Calculated properties

r2SCAN ΔSCF on r2SCAN+rVV10 geometries run on (-111)-oriented monoclinic ZrO₂ after surface hydroxylation (4.5 × 10¹⁴ OH/cm² in bridging sites), O atom (bonded to C and Hf, and to Zr of the surface) of intact adsorbed Hf(MeCp)2Me(OMe), surface concentration Γ = 0.75 nm⁻² (remark: its lab check passed, but had no case like this) finished: BE(O 1s) relative to E_vac of the surface prior to adsorption (single-line experimental calibration) = 535.78 eV, O 1s binding energy shift relative to the substrate peak = 1.12 eV, initial-state contribution to the O 1s core-level shift relative to the substrate peak = 0.36 eV, O 1s XPS shift due to final-state effects, measured from the substrate's own peak = 0.76 eV